Simulation summary

1. Li2SrAg2P2 (space group R-3m), Si substituting for P, 1 in 8: HSE06 (remark: doubtful: it includes the strain energy of another functional's geometry) substitutional energy 1.67 eV
2. CsSrCl₃ (space group #127), (100) surface plane, 15.5 Å thick: HSE12s ionization energy 7.86 eV
3. Ga₇Al₃ (space group #12), (100) surface plane, 22.2 Å thick: HSE12s (remark: doubtful) E_vac − EF 4.15 eV
4. MnAl5 (space group P-62m), neutral Mn vacancy, 36-atom cell, Mn-rich: PET-OMat-S (machine-learned potential) energy of formation 2.27 eV
5. BaCaGa (space group #129), (101) surface plane, 4.3 Å thick: PBEsol E_vac − EF 2.41 eV
6. SnGe₃C₂ (space group #156), (11-20) surface plane, 7.2 Å thick: HSE06 computed band gap 0.00 eV
7. LaCrF6 (space group Fm-3m), (001) surface, 8.4 Å film: r2SCAN largest atomic spin magnetic moment 2.433 Bohr magnetons
8. ZrV₃Mo₂N₆ (space group #156): HSE06 E_form -0.84 eV atom⁻¹
9. Sc2Sn3Bi (space group I41/amd), neutral Sc interstitial, 24-atom cell: HSE06 electronic density of states near the Fermi level (within about 0.4 eV) 0.399 states/eV per atom
10. AgCu2Al (space group P4mm), (110) surface, 4.3 Å film: PBEsol (remark: doubtful: the cells may differ in a second way, such as a distortion that only some of them made, so their differences needn't come from the stated change) surface energy γ 1.29 J/m^2
11. TaMn₄Al₃ (space group #123): PBEsol aggregate shear-wave velocity VS 3.255 km s⁻¹, Debye temperature derived from elastic moduli 462.4 K
12. TaGaOCl₄ (space group #5): r2SCAN+rVV10 electron effective mass 1.13 m_0
13. SrGeF₆ (space group #225), (110) surface plane, 11.9 Å thick: HISS computed lowest direct band-gap energy E_dir 8.187 eV
14. SrY₄Se₅ (space group #166), neutral selenium vacancy (V_Se) (site 1 of 3), 30 atoms per supercell, pure elements as reference: r2SCAN energy of formation 4.23 eV
15. Rb₂NbCl₆ (space group #225): PBEsol electronic density of states near the Fermi level (within about 0.4 eV) 0.771 states/eV per atom
16. Cd₈S₃Se₅ (space group #156), antimony substituting for selenium (Sb_Se) (site 2 of 5), 1 of 15 replaced: PBEsol substitutional energy 2.25 eV
17. Ti2W2N3 (space group I4/mmm), neutral Ti vacancy, 35-atom cell: r2SCAN electronic density of states near the Fermi level (within about 0.4 eV) 0.374 states/eV per atom
18. V₄C₂PS (space group #187), (11-20) surface plane, 7.6 Å thick: LDA (remark: doubtful: it includes the strain energy of another functional's geometry) surface energy γ 2.74 J/m^2
19. Ta10Nb3 (space group P-1), (010) surface, 5.4 Å film: HSE06 computed band gap 0.00 eV
20. 6R-TaS2 (space group R3m), Pd substituting for Ta (site 1 of 2), 1 in 8: r2SCAN+D3(BJ) electronic density of states near the Fermi level (within about 0.4 eV) 0.519 states/eV per atom
21. Pd5NiGeSi2 (space group Amm2): r2SCAN volume 14.0 Å³ per atom
22. RaAg₂SiSe₄ (space group #23), (100) surface plane, 10.3 Å thick: PBEsol (remark: doubtful: the cells may differ in a second way, such as a distortion that only some of them made, so their differences needn't come from the stated change) surface energy γ 0.34 J/m^2
23. AuGaBrI3 (space group P1): PET-OMat-S+D3(BJ) (machine-learned potential) lowest zone-centre optic mode frequency (negative when imaginary) 29.88 cm-1
24. YSi3 (space group I4/mmm), W substituting for Y (17-fold site), 1 in 8: r2SCAN substitutional energy 4.04 eV
25. BaIrGe (space group #129), silicon substituting for germanium (Si_Ge), 1 of 16 replaced: r2SCAN+SOC electronic density of states near the Fermi level (within about 0.4 eV) 0.545 states/eV per atom
26. NaSrCuF6 (space group P312): PBEsol largest atomic spin magnetic moment 1.133 Bohr magnetons
27. TaRu₂In (space group #123): PET-MAD-S 1.6 (machine-learned potential) volume 16.3 Å³ per atom
28. Pb₆S₂Se₃Te (space group #164), antimony substituting for lead (Sb_Pb) (site 1 of 3), 1 of 24 replaced: HSE06 (remark: doubtful: the cells may differ in a second way, such as a distortion that only some of them made, so their differences needn't come from the stated change) computed largest eigenvalue gap in the neighborhood of the Fermi level 0.860 eV
29. Ca₄In₃ (space group #148), (11-20) surface plane, 14.5 Å thick: HSE06 (remark: doubtful: it includes the strain energy of another functional's geometry) surface energy γ 0.67 J/m^2
30. TaRhP (space group #62): TASK computed band gap 0.00 eV [measured: band gap = 0 eV (C37 (Co2Si type), a metal, no gap)]
31. Ga6AlP3As4 (space group Cm), neutral P vacancy (site 1 of 3), 42-atom cell: r2SCAN (remark: doubtful) total spin moment per cell 0.333 Bohr magnetons, largest atomic spin magnetic moment 0.046 Bohr magnetons
32. LaCoAl (space group #12): r2SCAN cell length a 11.39 Å, unit-cell parameter b 4.482 Å, cell length c 4.939 Å, ρ_calc 6.167 g/cm3, average nearest-neighbor distance 2.488 Å, conventional-cell β 106.1 deg